- surface-hydroxylated m-HfO2(-111) (2.3 OH_t and 2.3 OH_br per nm²), surface Hf atom (bonded to 7 O, and to Cl of the adsorbate; 1.8 Å below the adsorbate-free surface's top heavy atom) beside intact adsorbed ZrCl4, 0.76 nm⁻² coverage: HSE06 ΔSCF on r²SCAN+rVV10 geometries (remark: its lab check passed, but had no case like this; its calibration, in a metal, may not carry over; at best metastable, as a reacted form is lower; a bond of the surface opens; less sure for a transition metal in a compound) core-level Hf 4f7/2 binding energy (from the vacuum level of the adsorbate-free surface, calibrated to one measured line) 21.45 eV